Calculated properties

Crystal	Case	Theory	Remark	Result
α-cristobalite SiO2(101) with 4.9 single silanols per nm²	Zr atom (in C4H14N3Zr; bonded to 3 N, and to 2 O of the surface) of the adsorbed product of the step O-Zr(NMe2)3* + NH3 → O-Zr(NH2)(NMe2)2* + HNMe2 (earlier: Zr(NMe2)4 binds at O-H and loses NMe2 as HNMe2), coverage 0.61 per nm²	r²SCAN on r²SCAN+rVV10 geometries	the product may have lower forms	ground-state Bader charge of Zr 2.46 e; final-state Bader charge of Zr, including the core-hole charge 2.41 e; number of electrons gained by the adsorbate on core-hole formation from Bader analysis, which overestimates the charge transfer 0.22
low-density a-InGaZnO$_4$ model with ρ = 4.75 g·cm⁻³	O atom (bonded to 2 In and 2 Zn; 3.23 Å from the defect) at an O vacancy (charge 0; the missing O was bonded to 3 In and 1 Ga; nearest metals In at 2.0 Å, Ga at 2.0 Å, In at 2.2 Å, In at 2.5 Å and Zn at 3.5 Å)	DFT-r2SCAN	not checked against measurements; a learned potential made the glass; with the core hole its sign may differ	initial-state O 1s core-level shift (CLS) from the mean O binding energy in the defect-free film 0.09 eV; initial-state ΔBE(O 1s) vs. the same atom without the defect -0.09 eV
polar orthorhombic (Pca21) HfO2	(101) film at -1% biaxial strain, single domain, axis 1 the long one and 3 along the polarization as counted from fluorite	r²SCAN+rVV10	not checked against measurements	second-order elastic constant C44 103 GPa; second-order elastic constant C55 105 GPa; second-order elastic constant C66 150 GPa